First-principles data

| Compound | Space group | System | Functional | Remark | Result |
|---|---|---|---|---|---|
| gas-phase reaction RuO4 → RuO3 + O | - | - | ωB97M(2)//PBE0-D3(BJ) | not checked against measurements | molar enthalpy of reaction at 298 K 395.5 kJ mol⁻¹ |
| bare (111) face of copper | - | reaction [C2H3O2]* + HfCl4 → Cl* + [C2H3O2]HfCl3* at a full inhibitor layer of acetic acid (bound by AcOH → C2H3O2* + ½ H2; 6.7 per nm²), A = 1.48 nm² per cell | optB88-vdW//r2SCAN+rVV10 | not checked against measurements | saddle-point energy relative to the isolated reactants -0.44 eV; energy barrier with respect to the adsorbed state 0.50 eV; reaction energy from the separated reactants to the adsorbed products -1.17 eV |
| amorphous In-Ga-Zn oxide (In:Ga:Zn = 1:3:6) | - | O atom (neighbours Ga at 1.84 Å (which has 4 O), Ga at 1.96 Å (3 O), Zn at 2.08 Å (4 O), Zn at 2.14 Å (5 O); 3.02 Å from the defect) at an O vacancy holding two H (charge 0; as two H on metals; the missing O was bonded to 1 Ga and 3 Zn; nearest metals Zn at 2.0 Å, Zn at 2.1 Å, Ga at 2.6 Å, Zn at 2.8 Å and Zn at 3.3 Å) | r2SCAN | such values missed their lab check; a learned potential made the glass | NQCC C_Q for ¹⁷O -3.43 MHz; quadrupolar asymmetry parameter ηQ 0.87 |
| indium(III) phosphide (InP) | F-43m | Ge substituting for In at the (111) coherent twin boundary, rotational twin, +1 charge state, energy zero at its bulk site on the lower-energy side of the polar interface | PBEsol on rescaled r2SCAN geometries (VASP) | not checked against measurements; uncertain by about 0.005 eV from the potential step across the fault | site energy E_site in hexagonal (ABA) stacking at a distance of 1.3 Å from the central plane of the fault in the anion-face direction 0.026 eV; E_seg (cubic stacking, 2.1 Å from the fault midplane toward the cation face) -0.005 eV |
| a free-standing (0001) film of 6 cation layers cut from wurtzite (P63mc) GaN | - | 2×2 cell, with 3 × (F⁻ added on the positive face and H⁺ added on the negative face) per 35 Å² cell | r2SCAN+rVV10 | not checked against measurements; sensitive to the arrangement of H; the k-mesh can miss a band edge | electron affinity E_vac − EC (bulk EC, surface with positive bound polarization charge) 5.35 eV; χ (bulk CBM, P⁻ surface) 1.99 eV |
| second intermediate in the aqueous cleavage of the Si-O bond of SiF2-O in the ring SiF2O(SiH2O)4 (a cluster model of SiO2) by acid hydrolysis with H3O⁺ | - | 3 further explicit waters, etchant at 1 mol/L, associative path; at this point: adduct | B3LYP-D4/C-PCM | - | silicon–oxygen separation along the bond to the leaving group 1.846 Å |
| the reactant complex of the gas-phase reaction MoO2Br2 + SiH(NH2)3 → MoH(O)2Br + SiBr(NH2)3 | - | singlet; second reactant: a molecular model of a hydride on nitride; surface modeled: silicon nitride | PBE0-D3(BJ)//ωB97X-D3(BJ) | not checked against measurements | enthalpy change from the free reactants at 298 K -66.9 kJ mol⁻¹ |
| gaseous CuH(dmap) | - | dmap: 1-dimethylamino-2-propoxide | ωB97M-V//ωB97X-D3(BJ) | - | 2S+1 (ground state) 2 |